* adsorbate-free Co(0001) surface, ordered monolayer of the phosphonic acid C12H27O3P (R-PO(OH)2 → RPO3* + H2, R = dodecyl), grafting density 3.17 molecules/nm², 1 per simulation cell: rev-vdW-DF2 (remark: not checked against measurements) energy change per molecule on reaction of the gas with the uncoated surface (negative if energy is released) -2.09 eV, areal reaction energy ΔE/A (uncoated surface and gas as reference, ΔE < 0 favorable) -6.6 eV/nm², substrate work function before coating 5.23 eV
* adsorbate-free Ag(111) surface, ordered monolayer of the thiol C12H26S (R-SH → RS* + ½ H2, R = dodecyl), grafting density 3.97 molecules/nm², 2 per simulation cell: optB88-vdW on rev-vdW-DF2 geometries (remark: not checked against measurements; without the metal adatoms that real thiolates bind) energy change per molecule on reaction of the gas with the uncoated surface (negative if energy is released) -2.05 eV
* adsorbate-free Cu(111) surface, ordered monolayer of the amine C10H6F17N (R-NH2 → RNH2*, R = 1H,1H,2H,2H-perfluorodecyl), grafting density 3.04 molecules/nm², 1 per simulation cell: optB88-vdW on rev-vdW-DF2 geometries (remark: not checked against measurements) energy change per molecule on reaction of the gas with the uncoated surface (negative if energy is released) -1.90 eV
* α-quartz SiO2(0001) with 9.7 geminal silanols per nm², ordered monolayer of the aminosilane C14H16F17NSi (O-H* + R-SiMe2(NMe2) → O-SiMe2R* + HNMe2, R = 1H,1H,2H,2H-perfluorodecyl), 1.95 molecules per nm², 2 per cell: rev-vdW-DF2 (remark: not checked against measurements) energy change per molecule on reaction of the gas with the uncoated surface (negative if energy is released) -1.11 eV, areal reaction energy ΔE/A (uncoated surface and gas as reference, ΔE < 0 favorable) -2.2 eV/nm²